Calculated properties

We ran v2-sregTM on Au2B2STe2Se in C2 (remark: doubtful) and found that its hole mass (harmonic mean over directions) is 0.475 m_e. When Ag2HgGeS4 in I-42m is calculated with r²SCAN, the hole mass (harmonic mean over directions) is 0.274 m_e and the highest zone-centre vibration of the computed cell is 370.8 cm⁻¹. When trigonal Ca1 I1 N1 Sr1 in P-3m1 is calculated with GGA-PBEsol (remark: doubtful), the hole mass (harmonic mean over directions) is 3.927 m_e. We ran EV93 on orthorhombic Mg3 Pb1 Se1 Te3 in Pmm2 and found that its hole mass (harmonic mean over directions) is 0.819 m_e. We ran rMGGAC on orthorhombic Mg3 Se1 Sn1 Te3 in Pmm2 and found that its hole mass (harmonic mean over directions) is 0.829 m_e. When orthorhombic Bi1 O1 S2 Sc1 in Ima2 is calculated with BLYP, the hole mass (harmonic mean over directions) is 1.049 m_e. When tetragonal Ge2 Hf1 O4 in P4_2/mbc is calculated with r²SCAN (remark: doubtful), the hole mass (harmonic mean over directions) is 1.851 m_e. When Li2YScSe2S2 in P2/m is calculated with GGA-PBEsol, the hole mass (harmonic mean over directions) is 0.530 m_e, the shear modulus (Hill average) is 32.89 GPa, the Young's modulus (Hill average) is 81.13 GPa, the highest zone-centre vibration of the computed cell is 335.2 cm⁻¹, the energy of mixing from Li2YScSe4 and Li2YScS4 in the P2/m structure is 3.971 meV/atom and the Poisson's ratio (Hill average) is 0.233. When Ba4SiGeS4Se4 in Pm is calculated with GGA-PBEsol, the hole mass (harmonic mean over directions) is 0.639 m_e, the shear modulus (Hill average) is 17.25 GPa, the Young's modulus (Hill average) is 43.96 GPa, the highest zone-centre vibration of the computed cell is 511.9 cm⁻¹, the energy of mixing from Ba2SiS2Se2 and Ba2GeS2Se2 in the P21/m structure is 0.566 meV/atom and the Poisson's ratio (Hill average) is 0.274. We ran DFT-LDA on hexagonal KAgTe (potassium silver telluride) in P-6m2 and found that its hole mass (harmonic mean over directions) is 0.235 m_e, its shear modulus (Hill average) is 16.46 GPa, its Young's modulus (Hill average) is 42.37 GPa, its elastic constant C11 is 91.86 GPa and its elastic constant C12 is 47.36 GPa. We ran rVV10 on monoclinic Al1 Si1 Te3 in C2/m (remark: doubtful) and found that its hole mass (harmonic mean over directions) is 0.385 m_e. We ran r2SCAN+rVV10 on Hg2Zn3S4Se in Imm2 and found that its hole mass (harmonic mean over directions) is 0.277 m_e.